Computed values

## wurtzite AlN (P63mc), Hf on Al's site next to Zr on Al's site, charge 0, spin 1, about Cs symmetry, nucleus: Al with 4 N at 1.82 to 1.90 Å, 3.22 Å from the atom with the most spin, mean of 2 alike
PBEsol on HSE06 geometries results
remark: the ground state is unsure
quadrupole coupling eQVzz/h of ²⁷Al: 2.85 MHz
net spin on the atom (in its Voronoi cell): 0.017 electrons

## corundum (Al2O3), Mg-La pair (Mg_Al–La_Al), charge 0, spin 1/2, about C1 symmetry, nucleus: Al with 6 O at 1.79 to 2.00 Å, 1.97 Å from the atom with the most spin
HSE06 results
quadrupole coupling eQVzz/h of ²⁷Al: 4.39 MHz
field-gradient asymmetry η: 0.79
net spin on the atom (in its Voronoi cell): -0.008 electrons
net s spin on the atom (in its PAW sphere): -0.002 electrons
net p spin on the atom (in its PAW sphere): -0.003 electrons
net d spin on the atom (in its PAW sphere): -0.002 electrons